First-principles data

Task: estimate the PBE result for MgZnSnO₄ (Pmc2₁, orthorhombic) (remark: doubtful: the cell and its end members may not have kept one structure).
Answer: formation energy referenced to the Pbam phases of Mg₂SnO₄ and Zn₂SnO₄ 3.867 meV atom⁻¹